Formula	Space group	System	Method	Remark	Result	experiment
4H diamond (C)	P63/mmc	(0001) surface, 16.5 Å film, hydrogen-capped	HSEsol	-	ionisation energy 3.92 eV	-
(110) In1 Li1 O1 surface	No. 123	4.1 Å thick film	DFT (LDA)	-	mean NN distance 2.089 Å; extent of the slab's atomic coordinates along the surface normal 2.333 Å; shortest interatomic contact 2.031 Å	-
As1 In3 P2	No. 8	-	DFT-PBEsol	doubtful: the gap is so narrow that the bands may be inverted	m_h* (harmonic average over directions) 0.075 m_0	-
(110) cubic cadmium sulfide surface	No. 216	8.4 Å thick film	vdW-DF-cx	doubtful: it includes the strain energy of another functional's geometry	E_surf 0.50 J/m²	-
VMoN2	P-6m2	(11-20) surface, 5.6 Å film	DFT-PBEsol	-	mean NN distance 1.969 Å; extent of the slab's atomic coordinates along the surface normal 4.095 Å; shortest interatomic contact 1.859 Å	-
Cd2 Se1 Te1	No. 160	-1.2% biaxial strain in the (0001) plane ({111} of the parent cubic lattice)	DFT-PBE	-	unit cell dimension a 4.479 Å; cell length c 22.41 Å	-
Se3 Te1 W2	No. 12	ultrathin sheet, thickness of 2 layers	rev-vdW-DF2	-	m_h* (harmonic average over directions) 1.098 m_0	-
LaTe (lanthanum monotelluride)	-	thin (001)-oriented layer, ca. 10 Å thick	WC	-	WF 2.75 eV	-
9R-ZnS	R3m	(11-20) surface, 7.5 Å film	DFT-HSE06	-	calculated E_g 4.02 eV	bulk ZnS (sphalerite, F-43m): band gap 3.7 eV (0 K)
Cu1 O2 Sn1	No. 99	ultrathin sheet, thickness of 3 layers	DFT (LDA)	doubtful	D(E) averaged from about 0.2 eV below to about 0.2 eV above E_F 0.314 states/eV per atom	-
BN (boron nitride)	-	thin (110)-oriented layer, ca. 9 Å thick	HSE06@PBE	-	ionisation energy 7.58 eV	-
Al3 Ga2 N6 Sc1	No. 8	-	DFT-PBE	doubtful: it includes the strain energy of another functional's geometry	mixing enthalpy with respect to R3m GaAlN2 and R3m ScAlN2 13.78 meV atom⁻¹	-
(11-20) Mg1 O2 Zn1 surface	No. 166	6.0 Å thick film	r²SCAN+D3(BJ)-ATM	-	E_surf 2.20 J/m²	-
P2-NaCoO2	P63/mmc	-	DFT-PBE	-	unit cell dimension a 2.928 Å; cell length c 10.49 Å; crystal density 4.858 g/cm³; mean NN distance 2.055 Å; shortest interatomic contact 1.955 Å	-
As2 O7 Si1	No. 14	-	DFT-PBE	-	atomic volume 11.1 A^3/atom	-
WMoS4	Pmma	sheet, 1 layer	PET-OMat-S+D3(BJ) (machine-learned potential)	-	E_form -0.89 eV per atom	-